Calculated properties

RPBE ΔSCF on r2SCAN+rVV10 geometries run on pristine Cu(111), C atom (bonded to 3 H, and to 3 Cu of the surface) of intact adsorbed CH3, coverage 1.14 per nm² finished: E_B(C 1s) (E_F = 0, calibrated to one experimental line) = 283.72 eV
r2SCAN+rVV10//rev-vdW-DF2 run on decomposition of surface-bound SiHCl to surface-bound SiCl and hydrogen adatom on Ru(0001) (remark: not checked against measurements) finished: reaction energy with each species adsorbed separately = -0.35 eV
BEEF-vdW on rescaled rev-vdW-DF2 geometries run on Sc-terminated ScSi(010) slab with Cu substituted at one Sc site 2.6 Å below the surface, axes c < a < b (remark: the same calculation in rev-vdW-DF2 missed its lab check on pure metals) finished: ΔE_sub (Cu from Cu(s), Sc to Sc(s)) = 2.57 eV
ωB97M-V/C-PCM//B3LYP-D4 run on wet-etch reaction in which liquid water breaks the Si-Si bond of silicon modeled as a Si(SiH3)3-SiH3 cluster, 3 further explicit waters, in pure water, an alternative to the lowest path found, direct path with no adduct (remark: this method missed its lab check) finished: Gibbs energy of activation at 25 °C taken as the largest increase from the reactants or any preceding minimum = 171.0 kJ mol⁻¹
a collision-limit estimate on r2SCAN-D4//PBE0-D3(BJ) run on gas-phase reaction Pt(allyl)2 → Pt(allyl) + allyl (remark: not checked against measurements) finished: log10 k_∞ (s⁻¹), upper bound, 200 °C = -20.0, log10 k_∞ (s⁻¹), upper bound, 300 °C = -12.8, log10 k_∞ (s⁻¹), upper bound, 400 °C = -7.8
DFT (LDA) run on P6_3mc GaN, (0001) film at 0% biaxial strain, uniform polarization reversal through the layered hexagonal structure (remark: the same calculation in r2SCAN+rVV10 missed its lab check; real films switch at far lower fields) finished: intrinsic coercive field from the maximum slope of the switching path, forward = 47.7 MV/cm, homogeneous-switching coercive field from the path's steepest slope, backward = 47.7 MV/cm
LAK on r2SCAN geometries run on amorphous indium gallium oxide with an atomic In:Ga ratio of 1:5, O atom (neighbours Ga at 1.83 Å (which has 4 O), Ga at 1.90 Å (5 O), Ga at 1.94 Å (5 O); H at 2.26 Å; 2.26 Å from the defect) at interstitial H (charge 0; as H on metal; nearest metals Ga at 2.1 Å, Ga at 2.1 Å, Ga at 2.6 Å, Ga at 3.0 Å and Ga at 3.1 Å) (remark: a learned potential made the glass; this form is never the stable one in HSE06) finished: ¹⁷O isotropic hfcc = -33.2 MHz, ¹⁷O hyperfine principal value (smallest in magnitude) = -18.8 MHz, ¹⁷O hyperfine principal value (intermediate in magnitude) = -19.1 MHz, ¹⁷O hyperfine principal value (largest in magnitude) = -61.8 MHz
DFT-HSE06 run on quartz (SiO2) in #154, Ge on the Si site, net spin 0 μB at charge 0 and 1 μB at charge -1 (remark: the same atoms are lower as another defect) finished: (0/-1) charge transition level above the VBM = 7.22 eV, (0/-1) charge transition level below the CBM = 0.60 eV
DFT-PBEsol run on Na-B co-doped wurtzite ZnO with 4.17% Na and 4.17% B on the cation sites, stress-free, one quasi-random Zn44Na2B2O48 cell (remark: not checked against measurements) finished: stiffened longitudinal acoustic velocity along c = 6.41 km s⁻¹
transition-state theory with Eckart tunneling on ωB97M-V//ωB97X-D3(BJ) run on protonolysis reaction SnCl4(g) + HCOOH(g) → Sn(HCOO)Cl3(g) + HCl(g) (remark: this method missed its lab check on rates) finished: log10 of the high-pressure-limit rate constant (cm³ molecule⁻¹ s⁻¹) at 100 °C = -20.7, log10 of the high-pressure-limit rate constant (cm³ molecule⁻¹ s⁻¹) at 200 °C = -19.3, log10 of the high-pressure-limit rate constant (cm³ molecule⁻¹ s⁻¹) at 300 °C = -18.3, log10 of the high-pressure-limit rate constant (cm³ molecule⁻¹ s⁻¹) at 400 °C = -17.6
B3LYP-D4/C-PCM run on the second transition state in the aqueous cleavage of the Hf-O bond of Hf(OH)3-OY(OH)2(H2O) (a cluster model of doped or mixed HfO2) by HF, 3 further explicit waters, etchant at 1 mol/L, a path on which the metal first binds the new group; at this point: Hf-O breaks finished: r(Hf–O_leaving) = 3.229 angstrom, absolute value of the imaginary frequency = 113 cm⁻¹
r2SCAN molecular dynamics run on Si(111), with one CH3 on each top Si atom, recoil ejection of Si from the surface, kick along the outward normal to the Si atom, which has 4 Si-Si bonds to the surface and lies 3.09 Å below the highest atom, 1.15 nm² cell at 0 K, one trajectory after a recoil of 16.5 eV finished: restoring force on the silicon atom at t = 49.76 fs = 2.36 eV/Å, restoring force on the silicon atom at t = 64.76 fs = 1.99 eV/Å, restoring force on the silicon atom at t = 87.26 fs = 1.68 eV/Å, restoring force on the silicon atom at t = 211.76 fs = -0.25 eV/Å, restoring force on the silicon atom at t = 247.76 fs = 0.21 eV/Å
transition-state theory on r2SCAN+rVV10 run on bare Mo(110), reaction Ru(EtCp)2 → Ru(EtCp)* + EtCp* (Ru(EtCp)2 = bis(ethylcyclopentadienyl)ruthenium) at a full inhibitor layer of butanethiol (bound by BuSH → C4H9S* + ½ H2; 5.9 per nm²), 1.54 nm² cell, gas at 10 Pa (remark: not checked against measurements; from a constrained structure, not a true saddle; the inhibitors move aside, over an unknown barrier; with estimated vibrations) finished: log10 of the prefactor of the reaction from the adsorbed state in s⁻¹ at 250 °C = 12.9, log10 of the rate constant from the adsorbed state in s⁻¹ at 250 °C = -63.7
ωB97M-V//ωB97X-D3(BJ) run on gas-phase ion-pair formation e⁻ + Co(OMe)2 → Co(OMe)⁻ + OCH3⁺ (rearranged) + e⁻ (remark: not checked against measurements) finished: thermochemical onset at 0 K = 9.81 eV
one-shot HSE06 on r2SCAN+rVV10 orbitals and geometries run on unsupported 5-cation-layer HfO2 (111) slab cleaved from the centrosymmetric orthorhombic Pbcn phase, indexed on a 4.9 × 5.7 × 5.2 Å cell, at -3% biaxial strain, bare (remark: not checked against measurements; the film left that phase as it relaxed, and what it became depends on the search) finished: slab excess energy over the equally strained bulk, divided by the combined area of both faces = 1.173 J/m², energy above the unstrained bulk P21/c phase = 476.5 meV per cation
ωB97M-V/SMD//B3LYP-D4 with 12 explicit outer waters run on aqueous [Ru(C6H4N3)(H2O)5]⁺, octahedral, singlet, ligand bound by 1 ring N; ligand, in any protonation state: benzotriazole finished: total intrinsic atomic orbital (IAO) charge on the outer waters = 0.27 e
scalar-relativistic CCSD(T) run on isolated neutral H–Mo diatomic system, lowest electronic state found, relative to the separate atoms (remark: not checked against measurements) finished: interaction energy at a separation of 0.07 Å = 5011.1 eV, interaction energy at a separation of 0.1 Å = 2934.2 eV, interaction energy at a separation of 0.125 Å = 2036.3 eV, interaction energy at a separation of 0.15 Å = 1477.9 eV, interaction energy at a separation of 0.2 Å = 861.0 eV, interaction energy at a separation of 0.25 Å = 557.2 eV
HSE06 on r2SCAN geometries run on a-InGaZnO (In:Ga:Zn = 1:3:6), O atom (bonded to 2 Ga and 1 Zn; 2.82 Å from the defect) at an O vacancy holding one H (charge -1; as H on metal; the missing O was bonded to 1 Ga and 3 Zn; nearest metals Ga at 1.7 Å, Zn at 2.0 Å, Zn at 2.7 Å, Zn at 3.1 Å and Zn at 3.2 Å) (remark: such values missed their lab check; a learned potential made the glass; it may ionize in a larger cell; metals trap two of the electrons, and in HSE06 such forms are almost never as stable as charge +1) finished: ¹⁷O QCC (C_Q) = 5.92 MHz
HISS run on 4H-SiC in P63mc, B on Si's site, on the hexagonal site of Si, net spin 1 μB at charge 0 and 0 μB at charge -1 (remark: this method missed its lab check) finished: (0/-1) charge transition level above the VBM = 0.67 eV, (0/-1) charge transition level below the CBM = 3.01 eV; vs measured: SiC (4H, P63mc): defect level above the valence band 0.35 eV (for B, acceptor, Si site), defect level above the valence band 285 meV, or 0.285 eV (for B, acceptor)
transition-state theory with Eckart tunneling on PBE0-D3(BJ)//ωB97X-D3(BJ) run on gas-phase silylation reaction TaBr5 + SiH4 → Ta(SiH3)Br4 + HBr (remark: not checked against measurements) finished: log10 of the high-pressure-limit rate constant (cm³ molecule⁻¹ s⁻¹) at 100 °C = -29.3, log10 of the high-pressure-limit rate constant (cm³ molecule⁻¹ s⁻¹) at 200 °C = -25.7, log10 of the high-pressure-limit rate constant (cm³ molecule⁻¹ s⁻¹) at 300 °C = -23.4, log10 of the high-pressure-limit rate constant (cm³ molecule⁻¹ s⁻¹) at 400 °C = -21.7
DFT-PBEsol run on Mg-Hf co-doped wurtzite AlN with 16.7% Mg and 16.7% Hf on the cation sites, (0001) film at +3% biaxial strain, one quasi-random Al32Mg8Hf8N48 cell, single domain (remark: not checked against measurements) finished: piezoelectric modulus e33 = 3.76 C/m2, piezoelectric modulus e31 = -0.68 C/m2, piezoelectric modulus e15 = -0.11 C/m2, effective piezoelectric stress coefficient e31,f of a clamped film = -4.22 C/m2
r2SCAN-D4//ωB97X-D3(BJ) run on gaseous SiH2FI, name: fluoroiodosilane (remark: this method's mean absolute error is over its lab check's limit) finished: vertical ionization potential = 9.97 eV
r2SCAN on r2SCAN+rVV10 geometries run on borophosphosilicate glass with three B and two P to 14 Si (modelled as Si28B6P4O75), one CO molecule, at one cell's bottleneck, centred 1.85 Å from the nearest atom of the undisturbed glass, closest contact C to O 2.43 Å (remark: not checked against measurements; the glass is a bond-switching model; what the saddle joins is unconfirmed; the top is approximate, as no saddle converged) finished: bottleneck energy of the easiest permeation path through the glass, relative to the permeant in vacuum = 1.54 eV, energy barrier for diffusion along the easiest path through the glass (highest point minus lowest-energy site) = 1.64 eV
r2SCAN+rVV10 run on amorphous carbon-doped silicon oxide (SiCOH) with a methyl/Si molar ratio of unity (represented by Si22C22O33H66), one CO2 molecule, at one cell's lowest site, centred 1.25 Å from the nearest atom of the undisturbed glass, closest contact O to H 2.53 Å, at rest (remark: the glass is a bond-switching model) finished: harmonic wavenumber ν̃ of the 7th highest guest mode in a rigid glass matrix = 90 cm⁻¹, harmonic wavenumber ν̃ of the 8th highest guest mode in a rigid glass matrix = 70 cm⁻¹, harmonic wavenumber ν̃ of the 9th highest guest mode in a rigid glass matrix = 50 cm⁻¹
DFT-r2SCAN run on zinc-blende Si0.5Ge0.5, Ga on the Si site, an ordered alloy, charge -1 (remark: such values missed their lab check; one k-point can split like atoms by about 0.3 eV; the frozen core may make Si's shifts 10 to 20% too large) finished: Si 2p binding-energy shift from the defect-free crystal in the initial-state approximation (average of 11 atoms 3.9 Å from the defect center) = -0.30 eV
r2SCAN on r2SCAN+rVV10 geometries run on pristine Rh(111), Co atom (in C6H5CoO; bonded to 6 C, and to 2 Rh of the surface) of the adsorbed product of the step CoCp(CO)2 → Co(C5H5)(CO)* + CO*, coverage 1.01 per nm² (remark: the product may have lower forms) finished: initial-state Bader charge of Co (no core hole) = 0.55 e, Bader charge on Co in the core-hole state, including the charge of the hole = 0.39 e, Bader electron gain ΔN of the adsorbate in response to core ionization (overestimates the transferred charge) = 1.07
r2SCAN+rVV10 run on OH-terminated amorphous Ta2O5 (4.7 OH nm⁻²), reaction O-H* + MoOF4 → O-MoOF3* + HF, 1.27 nm² cell (remark: this method missed its lab check on barriers; a lower path may exist; a proton moves first, over the path's highest saddle; includes a surface proton's move; one patch of a glass that a learned potential made; the slab has a lower form) finished: ΔE‡ (from the adsorbed state) = 0.42 eV
r2SCAN with HSE06 band edges run on cubic Y2O3 in Ia-3, As on O's site, in the growth that favours it most, with chemical potentials relative to the elements of 0 eV for As and -4.04 eV for O (remark: an unsure finite-size correction; not checked against measurements) finished: formation energy at the VBM for charge state +5 = -7.24 eV, formation energy at the VBM for charge state +4 = -5.02 eV, formation energy at the VBM for charge state +3 = -3.60 eV
DFT-PBEsol run on aluminum vacancy on the Al/Zr-terminated (001) face of ZrAl in the CrB structure, ideal cut (remark: not checked against measurements; this ideal face wouldn't be stable in equilibrium) finished: effective formation energy E_f,eff at T = 300 °C, referenced to the stoichiometric bulk = 0.65 eV
PBE0-D3(BJ)//ωB97X-D3(BJ) run on dissociative electron attachment to gas-phase YOBr yielding O⁻ and YBr (remark: not checked against measurements) finished: thermochemical onset at 0 K = 5.39 eV
RPBE run on AlN in #186, ordered alloy with Zn substituting for 1 of 8 Al atoms, wurtzite structure, neutral Al7ZnN8 cell of symmetry P3m1, in shear on (10-10) along [-12-10], other stresses relaxed (remark: the magnetic moment jumps along the path) finished: true stress in shear at 21% strain = 15.0 GPa, true stress in shear at 24.5% strain = 15.4 GPa, true stress in shear at 26.2% strain = 15.2 GPa, true stress in shear at 28% strain = 14.1 GPa
r2SCAN+rVV10 run on short-circuited metal-insulator-metal stack (metal: Al(111), insulator: wurtzite Al0.67Sc0.33N(0001)), 8 cation planes thick, ordered alloy with zigzag chains of the rarer cation, fcc Al strained to fit the film, abrupt single-domain model, with 1 N removed and 1 O added for each outermost cation at its top interface, polarized away from the top interface, planes counted from the interface that the polarization points away from (remark: not checked against measurements) finished: local cation–anion polar displacement normal to the interface at cation plane 8 = 0.56 angstrom